- BuSH adsorbed on α-cristobalite SiO2(101) with 2.4 OSiMe3 and 2.4 OH per nm², molecular adsorption, coverage 0.61 nm⁻²: r²SCAN+rVV10 (remark: distant slab atoms move, so it may depend on the cell's size; one of several forms of this termination) shortest H-bond distance r(H···S), surface O-H donor 2.27 Å